DFT results

[HSE06 fit to orders, Monte Carlo] HfO₃V (R3c), transition: Néel: Néel temperature from HSE06 energy mapping = 86 K